Computed values

formula & symmetry & case & theory & calculated band gap [eV] \\
\hline
TaNbB$_4$ & Pmma & (2+2) SL & r²SCAN & 0.00 \\
K2InCoO4 & Cm & - & HSE & 3.06 \\